Simulation summary

- substitutional iridium on an tungsten site in a-W2C, sample mean, one value per site: PBEsol on r²SCAN geometries (remark: not checked against measurements; a learned potential made the glass; sites were chosen for an easy hop of the host's atom) solute–vacancy binding energy for an adjacent W vacancy (positive = attraction) -0.23 eV, energy barrier for hopping into an adjacent W vacancy 0.49 eV, difference in vacancy-mediated diffusion activation energy from W self-diffusion, taken as barrier difference less vacancy binding energy -0.06 eV
- substitutional rhodium on an tungsten site in a-Ta40W35Si25, sample mean, one value per site: PBEsol on r²SCAN geometries (remark: not checked against measurements; a learned potential made the glass; only 2 sites gave a value; sites were chosen for an easy hop of the host's atom) solute–vacancy binding energy for an adjacent W vacancy (positive = attraction) 0.21 eV, energy barrier for hopping into an adjacent W vacancy 1.20 eV, difference in vacancy-mediated diffusion activation energy from W self-diffusion, taken as barrier difference less vacancy binding energy -0.50 eV
- substitutional rhodium on an tungsten site in a-WSi2, sample mean, one value per site: RPBE on r²SCAN geometries (remark: not checked against measurements; a learned potential made the glass; sites were chosen for an easy hop of the host's atom) solute–vacancy binding energy for an adjacent W vacancy (positive = attraction) 0.31 eV, energy barrier for hopping into an adjacent W vacancy 1.59 eV, difference in vacancy-mediated diffusion activation energy from W self-diffusion, taken as barrier difference less vacancy binding energy -0.95 eV
- B on W's site in amorphous WN, mean over sites: r2SCAN (remark: not checked against measurements; a learned potential made the glass; some hops differ from the host atom's; sites were chosen for an easy hop of the host's atom) solute–vacancy binding energy for an adjacent W vacancy (positive = attraction) 0.39 eV
- Ge on W's site in amorphous W2N, mean over sites: r2SCAN (remark: not checked against measurements; a learned potential made the glass; sites were chosen for an easy hop of the host's atom) solute–vacancy binding energy for an adjacent W vacancy (positive = attraction) 0.26 eV
- Al on W's site in amorphous WN, mean over sites: r2SCAN (remark: not checked against measurements; a learned potential made the glass; only 1 site gave a value; sites were chosen for an easy hop of the host's atom) solute–vacancy binding energy for an adjacent W vacancy (positive = attraction) -0.64 eV, difference in vacancy-mediated diffusion activation energy from W self-diffusion, taken as barrier difference less vacancy binding energy -0.98 eV
- substitutional rhodium on an tungsten site in a-W2C, sample mean, one value per site: RPBE on r²SCAN geometries (remark: not checked against measurements; a learned potential made the glass; sites were chosen for an easy hop of the host's atom) solute–vacancy binding energy for an adjacent W vacancy (positive = attraction) -0.11 eV, energy barrier for hopping into an adjacent W vacancy 0.39 eV, difference in vacancy-mediated diffusion activation energy from W self-diffusion, taken as barrier difference less vacancy binding energy -0.31 eV
- substitutional lithium on an tungsten site in a-WN, sample mean, one value per site: RPBE on r²SCAN geometries (remark: not checked against measurements; a learned potential made the glass; only 1 site gave a value; sites were chosen for an easy hop of the host's atom) solute–vacancy binding energy for an adjacent W vacancy (positive = attraction) -0.62 eV
- substitutional ruthenium on an tungsten site in a-Ta40W35Si25, sample mean, one value per site: r2SCAN (remark: not checked against measurements; a learned potential made the glass; only 2 sites gave a value; sites were chosen for an easy hop of the host's atom) solute–vacancy binding energy for an adjacent W vacancy (positive = attraction) 0.17 eV, energy barrier for hopping into an adjacent W vacancy 1.28 eV, difference in vacancy-mediated diffusion activation energy from W self-diffusion, taken as barrier difference less vacancy binding energy -0.44 eV
- substitutional molybdenum on an tungsten site in a-Ni55W45, sample mean, one value per site: PBEsol on r²SCAN geometries (remark: not checked against measurements; a learned potential made the glass; only 1 site gave a value; sites were chosen for an easy hop of the host's atom) solute–vacancy binding energy for an adjacent W vacancy (positive = attraction) 0.00 eV, energy barrier for hopping into an adjacent W vacancy 0.90 eV
- substitutional tantalum on an tungsten site in a-W2N, sample mean, one value per site: PBEsol on r²SCAN geometries (remark: not checked against measurements; a learned potential made the glass; sites were chosen for an easy hop of the host's atom) solute–vacancy binding energy for an adjacent W vacancy (positive = attraction) 0.12 eV, difference in vacancy-mediated diffusion activation energy from W self-diffusion, taken as barrier difference less vacancy binding energy -0.63 eV
- substitutional silver on an tungsten site in a-WN, sample mean, one value per site: r2SCAN (remark: not checked against measurements; a learned potential made the glass; some hops differ from the host atom's; sites were chosen for an easy hop of the host's atom) solute–vacancy binding energy for an adjacent W vacancy (positive = attraction) -0.13 eV